DFT results

crystal  system  theory  remark  result
hydroxylated monoclinic HfO2(-111) surface with 2.3 terminal and 2.3 bridging OH groups per nm²  reaction O-[C3H9Si]* + MoO2Cl2 → O-MoOCl2(O[C3H9Si])* at a full inhibitor layer of (dimethylamino)trimethylsilane (bound by SiMe3(NMe2) + H* → SiC3H9* + C2H7N; 3.1 per nm²), less one molecule per cell,, 10 Pa gas pressure, 1.31 nm² cell  transition-state theory on ωB97M-V//r2SCAN+rVV10  not checked against measurements; a higher saddle may lie on the way; the product can fall back, so it assumes a further step that takes 1 s; the reference layer relaxed to a lower form; with estimated vibrations  log10(r_net / s⁻¹) per site at 250 °C, competing reactions neglected -1.9; log10(r_net / s⁻¹) per site at 400 °C, competing reactions neglected -1.5; log10(r_net / s⁻¹) per site at 550 °C, competing reactions neglected -2.4
clean W(110)  reaction SiH3(NSi2H6) → SiH2(NSi2H6)* + H* at a full inhibitor layer of butanethiol (bound by BuSH → C4H9S* + ½ H2; 6.1 per nm²), less one molecule per cell,, 10 Pa gas pressure, 1.48 nm² cell  transition-state theory on rev-vdW-DF2//r2SCAN+rVV10  not checked against measurements; from a constrained structure, not a true saddle; its electronic state is in doubt; other bonds change too; the reference layer relaxed to a lower form; the top may be a constrained point on the way into the layer; with estimated vibrations  log10(r_net / s⁻¹) per site at 150 °C, competing reactions neglected -1.9; log10(r_net / s⁻¹) per site at 250 °C, competing reactions neglected -1.6; log10(r_net / s⁻¹) per site at 350 °C, competing reactions neglected -1.3
clean Cu(100)  reaction Hf(NMe2)4 → C8H23HfN4* + H* (by C-H scission; Hf(NMe2)4 = tetrakis(dimethylamido)hafnium) at a full inhibitor layer of aniline (bound by aniline → C6H6N* + ½ H2; 3.9 per nm²), less one molecule per cell,, 10 Pa gas pressure, 1.01 nm² cell  transition-state theory on optB88-vdW//r2SCAN+rVV10  not checked against measurements; a product has no bond to the surface, and might desorb; assumes that the H is carried off; from a constrained structure, not a true saddle; the inhibitors move aside, over an unknown barrier; with estimated vibrations  log10(r_net / s⁻¹) per site at 150 °C, competing reactions neglected -6.0; log10(r_net / s⁻¹) per site at 250 °C, competing reactions neglected -5.8; log10(r_net / s⁻¹) per site at 350 °C, competing reactions neglected -5.7
clean Pt(111)  reaction [C5H4N]* + MoCl5 → Cl* + [C5H4N]MoCl4* at a full inhibitor layer of pyridine (bound by pyridine → C5H4N* + ½ H2; 4.2 per nm²), 10 Pa gas pressure, 1.67 nm² cell  transition-state theory on r2SCAN+rVV10  not checked against measurements; each molecule is taken to wait as the bound ion; from a constrained structure, not a true saddle; the adsorbed precursor is ionized, so this holds only at about one per cell; the product can fall back, so it assumes a further step that takes 1 s; with estimated vibrations  log10(r_net / s⁻¹) per site at 250 °C, competing reactions neglected -14.0; log10(r_net / s⁻¹) per site at 400 °C, competing reactions neglected -11.0; log10(r_net / s⁻¹) per site at 550 °C, competing reactions neglected -9.3